We ran r2SCAN+rVV10 on ClISn [Pnma] and found that its highest vibration at Γ, without the longitudinal shift is 223 cm⁻¹, its frequency of the strongest Raman line is 90 cm⁻¹, its scattering efficiency of the strongest Raman line above 50 cm⁻¹ is 2280.7 10⁻⁹ per cm and steradian, its scattering efficiency of all the Raman lines above 50 cm⁻¹, longitudinal ones aside is 7840.5 10⁻⁹ per cm and steradian and its share of the strongest Raman line in the area of all above 50 cm⁻¹, longitudinal ones aside is 29 %.
We ran r²SCAN on B₂CaHfO₆ [R3̄] and found that its formation energy is -3.20 eV/atom.
When PtRa₄Se₃ [Pm3̄m] is calculated with r2SCAN, of the electrons alone, at long wavelengths, the birefringence is 0.000 and the refractive index is 2.391.
When CTi₇ [R3m] is calculated with GGA-PBEsol, the calculated band gap is 0.00 eV.